1. pyrochlore Ho2Sn2O7: DFT-r2SCAN compression modulus 183 GPa
2. CaNiSiN (No. 129): DFT-r2SCAN calculated density 4.20 g/cm3, energy relative to competing phases 4 meV per atom, cohesive energy per atom 5.06 eV/atom, N(EF) 0.23 per eV per atom
3. Ag8Cd15Al8SnS32 (No. 82): HSEsol ΔEf -0.80 eV/atom
4. LaNi3Cu2(11-20) slab (No. 191), non-spin-polarized: DFT-PBEsol surface energy per unit area 1.82 J/m2
5. ErMoN2 (Pnma): DFT-HSE06 (remark: 4f levels left out) calculated energy band gap 0.00 eV
6. AgZn2AlSe4 (I-4): DFT-HSE06 calculated minimum vertical gap between the valence and conduction bands 2.10 eV, calculated band gap including spin-orbit coupling 1.99 eV
7. TiGeSi (No. 15), Al_i: DFT-r2SCAN (remark: with one Si atom pushed out of its site, with the framework broken) Al binding energy (one added atom) -2.65 eV
8. NbGe (No. 198), single lead impurity atom: DFT-r2SCAN dilute heat of solution of Pb 1.63 eV, solution energy of Pb at the solubility limit 1.63 eV, change in supercell volume due to one Pb atom 8.7 Å3
9. PrRhIn(20-21) slab (No. 189): DFT-r2SCAN surface energy per unit area 1.11 J/m2
10. La3Ga (No. 221): DFT-r2SCAN (remark: the magnetic order is undecided) magnetization M 0.11 Bohr magnetons per atom
11. Ta4BeAl (No. 97): r2SCAN+rVV10 shear modulus of elasticity 130 GPa, Young's modulus 321 GPa
12. BaMg2Si2O7 (No. 15): DFT-r2SCAN magnetization M 0.00 Bohr magnetons per atom
13. SrCu16Fe7Sn8Se32 (No. 121): DFT-r2SCAN ΔEf -0.40 eV/atom
14. Mn3CoB4 (Pm): DFT-r2SCAN compression modulus 260 GPa
15. Y2Si3O3N4 melilite: an estimate of Ce³⁺'s light (r2SCAN+U ΔSCF and a learned potential's force constants) estimated Stokes shift of the Ce³⁺ emission 0.23 eV, estimated bandwidth of each component of the Ce³⁺ emission doublet at 300 K 207 meV
16. AuGe2Si21O48 (C2): DFT-HSE06 calculated energy band gap 1.21 eV